Calculated properties

monoclinic HfO2, O-site N adjacent to Hf-site Ti, charge 0, spin 1/2, on the O site with 3 Hf at a mean 2.08 Å, about C1 symmetry, nucleus: N with 1 Ti at 1.95 Å and 2 Hf at 2.16 to 2.22 Å, part of the defect and with the most spin | r2SCAN on HSE06 geometries (remark: this charge is never the stable one) | quadrupole coupling eQVzz/h of ¹⁴N: 5.95 MHz | net spin on the atom (in its Voronoi cell): 0.826 electrons
O_i in a-In-Ga-O (In:Ga = 1:5), where, in charge state 0, a peroxide bond joins an O lying 1.97 and 2.01 Å from two Ga atoms to an O lying 1.95 Å from Ga and 2.23 Å from In | DD-PBE0 (remark: a learned potential made the glass; not checked against measurements, and a related check on crystals missed; a single hole may be bound too weakly; one site in one model) | effective correlation energy U: -1.19 eV
wurtzite AlN (space group P63mc), Mg on Al's site next to S on N's site, in its lowest form at each charge | DFT (r2SCAN) (remark: not checked against measurements) | lowest principal value of the elastic dipole (positive if it expands the crystal) (charge 0): 17.7 eV | middle principal value of the elastic dipole (positive if it expands the crystal) (charge 0): 23.2 eV | highest principal value of the elastic dipole (positive if it expands the crystal) (charge 0): 23.2 eV
W on Ga's site near the interface of amorphous Al2O3 on amorphous InGa3Zn2O8, 0.6 Å into the amorphous InGa3Zn2O8 from interface 1, at a site bonded to 4 O, Fermi level at the VBM of amorphous InGa3Zn2O8, against bcc W and α-Ga | DFT (r2SCAN) (remark: one site in one model; includes a wider rearrangement of the stack; not converged with the cell's size; not checked against measurements) | formation energy (charge +2): -3.31 eV
silicon-doped GaAlAs2 (P-4m2) with [Si_As] = 1.4×10²¹ cm⁻³ (6.25% of that sublattice), ordered alloy supercell, periodic charge-neutral doping, pristine r2SCAN lattice constants, SOC not included | DFT (r2SCAN) (remark: not checked against measurements) | Fermi level below the valence band edge: 0.234 eV | Fermi level below the conduction band edge: 1.594 eV
amorphous ZrF4, reaction ZrI3* + F* + HI(g) → ZrI4* + HF(g) at a top Zr atom (originally bonded to 6 F), surface unit cell of 1.39 nm² | rev-vdW-DF2//r2SCAN+rVV10 (remark: not checked against measurements; one site of one small amorphous model) | reaction energy of the ligand's uptake: 0.39 eV
antipolar orthorhombic (Pbca) ZrO2 with Sr on 3.12% of the cation sites, compensating vacancies on 1.56% of the O sites and uncompensated vacancies on 3.12% of the O sites, stress-free, one quasi-random Zr31SrO61 cell | r2SCAN+rVV10 (remark: not checked against measurements) | energy relative to the polar Pca21 phase: -12.4 meV per formula unit
Cl loss from SiH2Cl2* to give SiH2Cl* and Cl* on the Si-terminated (10-12) facet of TaSi2 already carrying 17.7 Ta adatoms per nm², 1.53 nm² surface supercell | harmonic transition-state theory on RPBE//rev-vdW-DF2 (remark: the surface itself rearranges; an adsorbed state may be short-lived; it may split as it lands; the layer has a lower arrangement that the search missed; further bonds break past the saddle) | log10 of the forward rate constant in s⁻¹ (200 °C): 12.6 | log10 of the forward rate constant in s⁻¹ (300 °C): 12.6 | log10 of the forward rate constant in s⁻¹ (400 °C): 12.6
interstitial O at the interface between SiO2 and Si0.75Ge0.25(001) strained to the Si lattice, d = 2.4 Å from interface 1 into a-SiO2, bonding: 2 Si (q = 0), 2 Si (q = -2) | DFT (r2SCAN) (remark: one site in one model; shallow levels aren't counted; the defect moves or rebonds away from this site; its depth differs with its charge) | stable charge with the Fermi level at the VBM of Si0.75Ge0.25: -1 e | stable charge with the Fermi level at the CBM of Si0.75Ge0.25: -2 e
otherwise clean Si(001)(2×1), reaction I* + H* → HI(g) (recombinative desorption) at neighbouring atoms of two dimers in one row (Si-I and Ge-H), 2.36 nm² surface cell | r2SCAN+rVV10 (remark: this method missed its lab check on barriers; a state with two lone dangling bonds may have a lower, spin-polarized form; no saddle was found) | activation barrier: 2.46 eV
ZrSi2 (space group Cmcm), Zn migration by the vacancy mechanism, on Si's site, paired with a vacancy of Si, axes c < a < b, rich limits set by the pure elements or spontaneous vacancies, ignoring other compounds | PBEsol on r2SCAN geometries (remark: the same calculation in r2SCAN missed its lab check; diffusion in real samples may be far faster) | activation energy of diffusion with equilibrium vacancies (Zr-rich): 1.48 eV | activation energy of diffusion with equilibrium vacancies (Si-rich): 2.62 eV
[TiO(H2O)5]²⁺(aq) + C2H4O3(aq) ⇌ [Ti(C2H3O3)(OH)(H2O)4]²⁺(aq) + H2O, ligand, in any protonation state: glycolate | DLPNO-CCSD(T)/CBS//B3LYP-D4 plus ωB97M-V/SMD solvation with no outer waters (remark: not checked against measurements, and ωB97M-V/SMD's mean absolute error on binding constants is 9.3 log units) | log10 of the equilibrium constant at 25 °C: -9.3
gaseous CrO2H(OiPr), name: hydrido(isopropoxo)dioxochromium | ωB97M-V//ωB97X-D3(BJ) (remark: not checked against measurements; unsure, as CCSD(T) disagrees; the double hybrid and the other functionals disagree) | adiabatic ionization energy (the cation is rearranged): 7.28 eV | vertical electron affinity: 2.16 eV | adiabatic electron affinity: 2.80 eV | anion vertical detachment energy: 3.41 eV
clean (0001) surface of β-Si3N4, Ge atom (in GeH3; bonded to 3 H, and to N of the surface) of reacted GeH4 (split into GeH3 (on N and Si) and H (on Si)), adsorption density 0.67 nm⁻² | PBEsol ΔSCF on r2SCAN+rVV10 geometries (remark: not checked against measurements; the surface is metastable, as it has a lower form; a 3p hole stands in for the 3d one; other products may be lower) | core-level Ge 3d5/2 binding-energy shift (relative to Ge bonded to 4 H in gaseous GeH4): 0.31 eV
amorphous gallium-zinc oxide (2:1 Ga:Zn), Ga atom (neighbours O at 1.78, 1.87, 1.87 and 1.94 Å; nearest metal Zn at 2.83 Å; 1.91 Å from the defect) at an O vacancy (charge +2; the missing O was bonded to 3 Ga; nearest metals Ga at 1.7 Å, Ga at 1.9 Å, Ga at 2.5 Å, Ga at 3.3 Å and Zn at 3.3 Å) | r2SCAN ΔSCF (remark: not checked against measurements; a learned potential made the glass; includes a lasting rearrangement of the glass; without the cell's charged background, about 0.2 eV higher per unit of positive charge) | core-level Ga 2p binding-energy shift (relative to its element's mean in the defect-free film): 0.29 eV
HF2⁻-mediated Si–N bond breaking in the SiF3-N(SiH3)2 cluster model of silicon nitride in water, 4 added explicit waters, c(etchant) = 1 mol/L, associative path instead of the lowest path located | LC-ωPBE-D3(BJ)/SMD//B3LYP-D4 (remark: this method missed its lab check; ωB97M-V's Si-N barriers are far below those from measured etch rates) | Gibbs energy barrier at 25 °C (largest rise from the reactants or any minimum reached first): 36.7 kJ/mol
amorphous multicomponent oxide with In, Ga and Zn cations in a mole ratio of 2:1:3, In atom (bonded to 6 O; 3.15 Å from the defect) at interstitial H (charge +1; as a hydroxyl; nearest metals In at 2.6 Å, Ga at 2.6 Å, In at 2.7 Å, In at 3.1 Å and In at 3.2 Å) | DFT (r2SCAN) (remark: such values missed their lab check, which had only other elements; a learned potential made the glass; includes a lasting rearrangement of the glass) | quadrupole coupling C_Q of ¹¹⁵In: 264 MHz | field-gradient asymmetry η: 0.76
amorphous Ga-Zn oxide (Ga:Zn = 5:1), O atom (bonded to 3 Ga at 1.86 to 1.93 Å) (the lower in coupling of 2 such), defect-free, quenched sample 7 | LAK on r2SCAN geometries (remark: such values missed their lab check; a learned potential made the glass) | quadrupole coupling C_Q of ¹⁷O: 2.86 MHz
MeOH adsorbed on Si(111), with one F on each top Si atom, intact molecule, surface coverage 0.87 nm^-2 | r2SCAN+rVV10 (remark: an idealized termination) | net Bader charge on the adsorbate: 0.03 e | vacuum level shift on adsorption: -0.68 eV
GaP (F-43m) with Sn on 1.56% of the Ga sites (3.9×10²⁰ cm⁻³), periodic array of neutral dopants, at the undoped r2SCAN lattice, no spin-orbit coupling | DFT (r2SCAN) (remark: not checked against measurements) | Fermi level above the conduction band edge (undoped host with as many electrons in rigid bands): 0.141 eV | density of states at the Fermi level (undoped host with as many electrons in rigid bands): 4.3e+21 per eV per cm³
reaction Ir(C2H4)2(Cp)* → Ir(C2H4)(Cp)* + C2H4* on Ir(211) precovered with 4.4 CO per nm², 1.82 nm² surface supercell | RPBE//rev-vdW-DF2 (remark: this method puts whole depositions too far uphill; an adsorbate's ring lies on the surface, and has nearly left its metal) | reaction energy (each species adsorbed separately): -1.26 eV
reaction AlH3(N(CH3)3)* → AlH2(N(CH3)3)* + H* on Al-terminated θ-CuAl2(001) precovered with 1.1 iPr-amd per nm², 1.83 nm² cell, iPr-amd: N,N'-diisopropylacetamidinate | rev-vdW-DF2 (remark: the saddle is mainly another motion than the bond's breaking) | Al-H distance in the transition state (breaking bond): 2.89 Å | magnitude of the transition state's imaginary frequency (rigid slab): 290 cm-1 | net Bader charge on the adsorbate in the transition state: -1.13 e | zero-point correction to the forward barrier: -0.09 eV
ordered Mg0.75Cd0.25Te (space group P-43m, #215), Cd-site Rh, ordered structure, atoms exchanged with the bulk elements | rev-vdW-DF2 with HSE06 band edges (remark: not checked against measurements) | formation energy with Fermi level in mid gap: 2.47 eV | most stable charge with Fermi level in mid gap: 0.00 e
bixbyite In2O3, In-site Hf adjacent to an interstitial F atom, charge +1, spin 1/2, on the In site with 6 O at a mean 2.19 Å, about C1 symmetry, nucleus: F with 1 Hf at 2.07 Å, 1 In at 2.17 Å and 1 O at 2.23 Å, part of the defect, 2.23 Å from the atom with the most spin | r2SCAN on HSE06 geometries (remark: a lower, rearranged state exists; in a test radical the isotropic part was over 25% off the all-electron value) | isotropic ¹⁹F hyperfine coupling a: 155 MHz | axial ¹⁹F hyperfine coupling b (A∥ = a + 2b): 158 MHz
the gas-phase dissociative ionization e⁻ + Si(NMe2)2(OH) → Si(NMe2)2 + OH⁺ + 2 e⁻ | CCSD(T)//ωB97X-D3(BJ) (remark: not checked against measurements) | thermochemical threshold energy at 0 K: 16.35 eV
a-HfSiO4, reaction Hf-O + CH3OH → Hf-OCH3 + H-O of one molecule with one Hf-O bond, one bond selected for low E_product, r = 1.87 Å, θ(Hf–O–Hf) = 149°, nearest neighbors of attacked Hf: 6 O, of leaving O: 2 Hf | r2SCAN+rVV10 (remark: not checked against measurements; a learned potential made the glass; other bonds change too; the search is unsure in glasses with a metal) | energy of the molecule beside the bond before it reacts (relative to the free gas and the empty glass): -0.50 eV
monoclinic ZrO2 (space group P21/c), Ge on Zr's site next to Hf on Zr's site, charge -1, spin 1/2, about C1 symmetry, nucleus: Zr with 7 O at 2.04 to 2.28 Å, 3.65 Å from the atom with the most spin | r2SCAN on HSE06 geometries (remark: this charge is never the stable one) | quadrupole coupling eQVzz/h of ⁹¹Zr: -21.4 MHz | net spin on the atom (in its Voronoi cell): 0.012 electrons
22.4 O/nm² adsorbed on the initially bare 4H-SiC (11-20) surface, reaction O(g) → O(surface), surface unit cell of 1.07 nm² | rev-vdW-DF2//r2SCAN+rVV10 (remark: r2SCAN+rVV10 missed its lab check on metals; a lower structure may exist; a rebuilt layer, which a real surface needn't reach) | mean reaction energy (from zero up to this coverage): -6.59 eV
the gas-phase ligand exchange RhF6 + GeH4 → RhHF5 + GeH3F | ωB97X-D3(BJ) (remark: a species has a lower, rearranged form) | Rh-H distance (new bond in the first product): 1.55 Å | Rh-H Mayer bond order (new bond in the first product): 0.82 | Hirshfeld charge on the Rh in the first product: 0.92 e
bare Rh(111), C atom (bonded to O and Co, and to Rh of the surface; one of 4 alike) of intact adsorbed dicobalt hexacarbonyl tert-butylacetylene, coverage 1.01 per nm² | RPBE ΔSCF on r2SCAN+rVV10 geometries (remark: its lab check passed, but had no case like this; partly dissociated, with a bond stretched by over 18%; at best metastable, as a reacted form is lower) | core-level C 1s binding energy (from the Fermi level, calibrated to one measured line): 285.36 eV
amorphous indium-gallium oxide (1:1 In:Ga), In atom (bonded to 5 O; 3.76 Å from the defect) at an O vacancy holding one H (charge -1; as H on metal; the missing O was bonded to 1 In and 3 Ga; nearest metals In at 1.5 Å, Ga at 1.7 Å, Ga at 2.1 Å, Ga at 2.7 Å and Ga at 3.0 Å) | HSE06 on r2SCAN geometries (remark: such values missed their lab check, which had only other elements; a learned potential made the glass; metals trap two of the electrons, and in HSE06 such forms are almost never as stable as charge +1; includes a lasting rearrangement of the glass) | quadrupole coupling C_Q of ¹¹⁵In: -113 MHz
diamond (C), substitutional Pd dopant, charge -2, spin 1, about C3v symmetry, nucleus: C with 4 C at 1.49 to 1.57 Å, 2.56 Å from the atom with the most spin, mean of 6 alike | DD-PBE0 on HSE06 geometries | isotropic ¹³C hyperfine coupling a: -5.53 MHz | axial ¹³C hyperfine coupling b (A∥ = a + 2b): -0.45 MHz | net spin on the atom (in its Voronoi cell): 0.011 electrons